Calculated properties

crystal; case; method; remark; result
reaction Ti(CH3CH(CH3)O)4* → Ti(CH3CH(CH3)O)3* + CH3CH(CH3)O* on Si-terminated C54-TiSi2(111); -; RPBE//rev-vdW-DF2; the reactant is unbound in this method, so this means little; intrinsic activation energy of the surface step, from the adsorbed reactant 1.27 eV
the reaction N2H4* → NH2NH* + H* on Mo(110) precovered with 1.1 C6H6 per nm²; 1.75 nm² cell; r2SCAN+rVV10//rev-vdW-DF2; the same calculation in rev-vdW-DF2 missed its lab check on clean surfaces' barriers; "intrinsic activation energy of the surface step, from the adsorbed reactant 0.45 eV; E_a of the reverse step, with the products adsorbed apart as the reference 1.95 eV"
reaction IrCp(CO)2* → Ir(cyclo[CCHCHCHCH])(CO)2* + H* on Ir(211) precovered with 7.7 O per nm²; 1.82 nm² cell; RPBE//rev-vdW-DF2; "an adsorbed state may be short-lived; further bonds break past the saddle; the reactant is unbound in this method, so this means little"; intrinsic activation energy of the surface step, from the adsorbed reactant 0.73 eV
elementary step Si3H8* → SiH3SiHSiH3* + H* on the Si termination of CoSi2(111) at 9.0 nm⁻² Cl precoverage; 1.12 nm² cell; rev-vdW-DF2; "this method missed its lab check on clean surfaces' barriers; the surface itself rearranges; the layer rearranges into a higher form than its reference, and a lower one may exist; may include a further rebuilding of the surface"; "intrinsic activation energy of the surface step, from the adsorbed reactant 2.17 eV; E_a of the reverse step, with the products adsorbed apart as the reference 1.18 eV; E_TS relative to the gas-phase reactant 1.80 eV"
elementary step CH3OH* → CH3O* + H* on the Ru(0001) surface precovered by 1.9 chd nm⁻²; 1.59 nm² cell, chd: 1,3-cyclohexadiene; rev-vdW-DF2; this method missed its lab check on clean surfaces' barriers; "intrinsic activation energy of the surface step, from the adsorbed reactant 0.62 eV; E_a of the reverse step, with the products adsorbed apart as the reference 1.19 eV"
dissociation of adsorbed HN(CH3)2 into adsorbed N(CH3)2 and H on Ni/Si-terminated NiSi(010) (b < a < c setting); -; optB88-vdW//rev-vdW-DF2; the same calculation in rev-vdW-DF2 missed its lab check; "intrinsic activation energy of the surface step, from the adsorbed reactant 0.61 eV; E_TS relative to the gas-phase reactant -0.85 eV"
reaction Rh(C2H4)2(Cp)* → Rh(C2H4)(Cp)* + C2H4* on Rh(111) precovered with 5.1 O per nm²; 1.57 nm² cell; r2SCAN+rVV10//rev-vdW-DF2; "the same calculation in rev-vdW-DF2 missed its lab check on clean surfaces' barriers; only an estimate, as no saddle converged; the slab's lower magnetic state isn't used"; "intrinsic activation energy of the surface step, from the adsorbed reactant 1.43 eV; change in transition-state energy from the clean surface, with both energies relative to the gas 0.03 eV"
F atom transfer from adsorbed AlFI2 to the Al-terminated NiAl(100) surface, leaving AlI2*; -; RPBE//rev-vdW-DF2; -; "intrinsic activation energy of the surface step, from the adsorbed reactant 0.35 eV; E_TS relative to the gas-phase reactant -1.69 eV"